Computed values

An O atom (bonded to 2 In and 2 Zn at 1.93 to 2.34 Å) in amorphous InGaZnO4 cooled from the melt at 3 K/ps (non-defective cell, melt-quench realization 1) was studied in r2SCAN (remark: such values missed their lab check; a learned potential made the glass), where its quadrupole coupling C_Q of ¹⁷O equals 2.21 MHz and its field-gradient asymmetry η equals 0.69.